formula & system & method & remark & relative energy ΔE of the reactant complex (free gas + empty glass = 0) [eV] \\
\hline
vitreous Na2Si2O5 & reaction Na-O + H2 → Na-H + H-O of one molecule with one Na-O bond, at one 2.41 Å bond picked for a low transition state, with the attacked Na bonded to 4 O, and the leaving O to 1 Si and 4 Na at angles of 76°, 89°, 112° and 137° to the bond & r2SCAN+rVV10 & not checked against measurements; a learned potential made the glass; the search is unsure in glasses with a metal & 0.12 \\
vitreous Al3O3N & reaction Al-O + NH3 → Al-NH2 + H-O of one molecule with one Al-O bond, cleavage of one typical 1.77 Å bond between the attacked Al (bonded to 3 O, 1 N) and O (bonded to 3 Al, at 112° and 114° to the cleaved bond) & rev-vdW-DF2 on r2SCAN+rVV10 geometries & not checked against measurements; a learned potential made the glass; other bonds change too; the search is unsure in glasses with a metal & 0.94 \\
vitreous Nb2O5 & reaction Nb-O + NH3 → Nb-NH2 + H-O of one molecule with one Nb-O bond, for one 1.86 Å Nb–O bond selected for low product energy, attacked Nb coordinated by 5 O, leaving O by 2 Nb, Nb–O–Nb angle 110° & PBE0-D3(BJ) on r2SCAN+rVV10 geometries & not checked against measurements; a learned potential made the glass; other bonds change too; the search is unsure in glasses with a metal; counted from a lower form of the glass & -0.95 \\
porous low-k organosilicate glass (SiCOH) with two methyl groups per three Si atoms (simulated as Si27C18O45H54) & reaction Si-O + CH3OH → Si-OCH3 + H-O of one molecule with one Si-O bond, a single typical 1.62 Å bond between the attacked Si (bound to 3 O, 1 C) and the leaving O (bound to 2 Si, bond angle 139°) & r2SCAN+rVV10 & not checked against measurements; the glass is a bond-switching model & -0.43 \\
fluorosilicate glass (SiOF) with 7% F (modelled as Si36F8O68) & reaction Si-O + HBr → Si-Br + H-O of one molecule with one Si-O bond, at one 1.62 Å bond picked as typical, with the attacked Si bonded to 4 O, and the leaving O to 2 Si at an angle of 150° to the bond & r2SCAN on r2SCAN+rVV10 geometries & not checked against measurements; the glass is a bond-switching model & 0.19 \\
vitreous As2Se3 & reaction Se-Se + HF → Se-F + H-Se of one molecule with one Se-Se bond, typical homopolar bond of 2.37 Å, target Se with 1 Se and 1 As neighbours, departing Se with 1 Se and 1 As neighbours, making 90° with the bond & r2SCAN on r2SCAN+rVV10 geometries & not checked against measurements; a learned potential made the glass & -0.18 \\
amorphous Si52N56H16 (a model of Si-rich SiN:H at 13 at.% H concentration) & reaction Si-H + HCl → Si-Cl + H2 of one molecule with one Si-H bond, one representative 1.48 Å bond, attacked Si coordinated by 1 H and 3 N, leaving H by 1 Si & r2SCAN on r2SCAN+rVV10 geometries & not checked against measurements; the glass is a bond-switching model & -0.12 \\
hydrogenated amorphous silicon carbonitride (SiCN:H) with 21% H (modelled as Si46N32C26H28) & reaction Si-N + H2 → Si-H + H-N of one molecule with one Si-N bond, at one 1.79 Å bond picked as typical, with the attacked Si bonded to 4 N, and the leaving N to 3 Si at angles of 115° and 124° to the bond & r2SCAN+rVV10 & not checked against measurements; the glass is a bond-switching model; this glass's gap and easiest reactions may be those of defects & 0.46 \\
vitreous ZnSnO3 & reaction Zn-O + NH3 → Zn-NH2 + H-O of one molecule with one Zn-O bond, local environment of one typical 1.91 Å bond: 4 O around the attacked Zn, 2 Zn and 1 Sn around the leaving O, whose remaining bonds make 103° and 117° with that bond & PBE0-D3(BJ) on r2SCAN+rVV10 geometries & not checked against measurements; a learned potential made the glass; other bonds change too; the search is unsure in glasses with a metal; includes a lasting rearrangement of the glass & 1.23 \\
OH-containing amorphous SiO2 (OH/Si molar ratio 1/6, cell composition Si36O75H6) & reaction Si-O + H2S → Si-SH + H-O of one molecule with one Si-O bond, one representative site, d(Si–O) = 1.59 Å, ∠Si–O–Si = 172°, attacked Si bound to 4 O, leaving O to 2 Si & r2SCAN+rVV10 & not checked against measurements; the glass is a bond-switching model & 0.24 \\
vitreous LaAlO3 & reaction Al-O + H2O → Al-OH + H-O of one molecule with one Al-O bond, at one 1.76 Å bond picked for a low transition state and for a low product, with the attacked Al bonded to 4 O, and the leaving O to 2 Al and 1 La at angles of 95° and 121° to the bond & r2SCAN on r2SCAN+rVV10 geometries & not checked against measurements; a learned potential made the glass; other bonds change too; the search is unsure in glasses with a metal; the energy may include a settling of the glass & -0.16 \\
vitreous HfSiO4 & reaction Hf-O + CH3OH → Hf-OCH3 + H-O of one molecule with one Hf-O bond, single typical site: bond length 2.02 Å, Hf under attack with 6 O neighbors, departing O with 3 Hf neighbors and angles to the bond of 113° and 147° & rev-vdW-DF2 on r2SCAN+rVV10 geometries & not checked against measurements; a learned potential made the glass; other bonds change too; the search is unsure in glasses with a metal & 0.32 \\
phosphosilicate glass (PSG) with P:Si = 1:8 (Si32P4O74 model) & reaction P-O + HBr → P-Br + H-O of one molecule with one P-O bond, attack on P in one PO4 unit, breaking a representative 1.55 Å bond to the O that bridges 1 P and 1 Si at 152° & rev-vdW-DF2 on r2SCAN+rVV10 geometries & not checked against measurements; the glass is a bond-switching model & 0.10 \\
amorphous MgSiO3 & reaction Mg-O + NH3 → Mg-NH2 + H-O of one molecule with one Mg-O bond, at one 2.09 Å bond picked as typical, with the attacked Mg bonded to 5 O, and the leaving O to 1 Si and 3 Mg at angles of 91°, 95° and 104° to the bond & PBE0-D3(BJ) on r2SCAN+rVV10 geometries & not checked against measurements; a learned potential made the glass; other bonds change too; the search is unsure in glasses with a metal & 1.78 \\
vitreous TeO2 & reaction Te-O + HF → Te-F + H-O of one molecule with one Te-O bond, one site chosen for a low-lying TS, d(Te–O) = 1.89 Å, ∠Te–O–Te = 107°, 4 O on the attacked Te, 2 Te on the leaving O & rev-vdW-DF2 on r2SCAN+rVV10 geometries & not checked against measurements; a learned potential made the glass & -0.74 \\
vitreous GeSe & reaction Ge-Se + NH3 → Ge-NH2 + H-Se of one molecule with one Ge-Se bond, attack on Ge bonded to 2 Se and 2 Ge, at one 2.43 Å bond chosen for a low-energy TS, the leaving Se linking 2 Ge at 94° & r2SCAN+rVV10 & not checked against measurements; a learned potential made the glass & -0.35 \\
amorphous Hf2Si2O5N2 & reaction Si-N + H2 → Si-H + H-N of one molecule with one Si-N bond, at one 1.68 Å bond picked as typical, with the attacked Si bonded to 2 O and 2 N, and the leaving N to 2 Si and 1 Hf at angles of 126° and 134° to the bond & PBE0-D3(BJ) on r2SCAN+rVV10 geometries & not checked against measurements; a learned potential made the glass; the search is unsure in glasses with a metal & 0.84 \\
borophosphosilicate glass (Si28B6P4O75, B:P:Si = 3:2:14) & reaction Si-O + CH3OH → Si-OCH3 + H-O of one molecule with one Si-O bond, one representative site, d(Si–O) = 1.6 Å, ∠Si–O–Si = 138°, attacked Si bound to 4 O, leaving O to 2 Si & r2SCAN+rVV10 & not checked against measurements; the glass is a bond-switching model & 0.09 \\
vitreous Ta2O5 & reaction Ta-O + HBr → Ta-Br + H-O of one molecule with one Ta-O bond, single reaction site picked for a low TS: breaking bond 2.01 Å, first shell of attacked Ta 5 O, first shell of leaving O 3 Ta, angles to the bond at leaving atom 100° and 141° & r2SCAN on r2SCAN+rVV10 geometries & not checked against measurements; a learned potential made the glass; the search is unsure in glasses with a metal & 0.76 \\
vitreous SrTiO3 & reaction Ti-O + NH3 → Ti-NH2 + H-O of one molecule with one Ti-O bond, single representative site, bond length 1.78 Å, nearest neighbors 4 O for the attacked Ti and 1 Ti and 3 Sr for the leaving O, whose other bonds lie at 99°, 108° and 133° to the breaking bond & rev-vdW-DF2 on r2SCAN+rVV10 geometries & not checked against measurements; a learned potential made the glass; other bonds change too; the search is unsure in glasses with a metal & 0.46 \\
amorphous Al2SiO5 & reaction Si-O + H2 → Si-H + H-O of one molecule with one Si-O bond, at one 1.57 Å bond picked for a low transition state, with the attacked Si bonded to 4 O, and the leaving O to 1 Si and 1 Al at an angle of 147° to the bond & r2SCAN on r2SCAN+rVV10 geometries & not checked against measurements; a learned potential made the glass; the search is unsure in glasses with a metal & 0.20 \\
vitreous GeSe2 & reaction Ge-Se + NH3 → Ge-NH2 + H-Se of one molecule with one Ge-Se bond, at one 2.4 Å bond picked for a low product, with the attacked Ge bonded to 4 Se, and the leaving Se to 1 Se and 1 Ge at an angle of 108° to the bond & r2SCAN+rVV10 & not checked against measurements; a learned potential made the glass & 0.29 \\
vitreous CaMgSi2O6 & reaction Mg-O + NH3 → Mg-NH2 + H-O of one molecule with one Mg-O bond, at one 2.19 Å bond picked as typical, with the attacked Mg bonded to 6 O, and the leaving O to 1 Si, 2 Mg and 1 Ca at angles of 93°, 113° and 138° to the bond & r2SCAN+rVV10 & not checked against measurements; a learned potential made the glass; other bonds change too; the search is unsure in glasses with a metal & -0.34 \\
H-containing amorphous SiOCN (11 at.% H, simulated as Si40O40N18C10H14) & reaction Si-O + H2S → Si-SH + H-O of one molecule with one Si-O bond, at one 1.68 Å bond picked for a low product, with the attacked Si bonded to 2 O, 1 N and 1 C, and the leaving O to 2 Si at an angle of 153° to the bond & rev-vdW-DF2 on r2SCAN+rVV10 geometries & not checked against measurements; the glass is a bond-switching model & -0.63 \\
H-containing amorphous SiBCN (8 at.% H, simulated as Si28B24N54C8H10) & reaction Si-N + CH3OH → Si-OCH3 + H-N of one molecule with one Si-N bond, single typical site: bond length 1.78 Å, Si under attack with 4 N neighbors, departing N with 3 Si neighbors and angles to the bond of 111° and 122° & rev-vdW-DF2 on r2SCAN+rVV10 geometries & not checked against measurements; the glass is a bond-switching model; this glass's gap and easiest reactions may be those of defects & 1.41 \\
densified form of amorphous SiO2 & reaction Si-O + NH3 → Si-NH2 + H-O of one molecule with one Si-O bond, one site chosen for a low-lying TS, d(Si–O) = 1.65 Å, ∠Si–O–Si = 123°, 4 O on the attacked Si, 2 Si on the leaving O & r2SCAN on r2SCAN+rVV10 geometries & not checked against measurements; the glass is a bond-switching model & -0.36 \\
bridged organosilica glass (SiCOH) with 25% CH2 and 75% O bridges (simulated as Si32C16O48H32) & reaction Si-C + CH3OH → Si-OCH3 + H-C of one molecule with one Si-C bond, representative scissile bond of 1.88 Å, attacked Si center bearing 2 O and 2 C, departing C bearing 2 H and 2 Si, angled 107°, 108° and 118° from that bond & rev-vdW-DF2 on r2SCAN+rVV10 geometries & not checked against measurements; the glass is a bond-switching model & -0.56 \\
vitreous La2Si2O7 & reaction Si-O + H2S → Si-SH + H-O of one molecule with one Si-O bond, one representative site, d(Si–O) = 1.66 Å, ∠Si–O–Si = 118°, attacked Si bound to 4 O, leaving O to 2 Si & rev-vdW-DF2 on r2SCAN+rVV10 geometries & not checked against measurements; a learned potential made the glass; other bonds change too; the search is unsure in glasses with a metal & 1.56 \\
amorphous Si40O70 cell representing SiOₓ at x = 1.75 & reaction Si-Si + H2 → Si-H + H-Si of one molecule with one Si-Si bond, at one 2.33 Å bond picked for a low transition state and as typical, with the attacked Si bonded to 3 O and 1 Si, and the leaving Si to 2 O and 2 Si at angles of 103°, 113° and 114° to the bond & PBE0-D3(BJ) on r2SCAN+rVV10 geometries & not checked against measurements; the glass is a bond-switching model & -0.12 \\
H-free amorphous silicon oxycarbide with 9 at.% C (Si42C10O64 model) & reaction Si-C + H2S → Si-SH + H-C of one molecule with one Si-C bond, single site chosen for low TS energy, bond length: 1.94 Å, attacked Si coordination: 3 O + 1 C, leaving C coordination: 4 Si, angles to the bond at that C: 106°, 110°, 114° & r2SCAN+rVV10 & not checked against measurements; the glass is a bond-switching model & -0.51 \\
vitreous Si2N2O & reaction Si-N + HCl → Si-Cl + H-N of one molecule with one Si-N bond, one reaction site picked for a low-lying product, bond length 1.87 Å, first shell of the attacked Si: 1 O and 3 N, of the leaving N: 3 Si at 89° and 153° to the bond & r2SCAN+rVV10 & not checked against measurements; a learned potential made the glass & 0.12 \\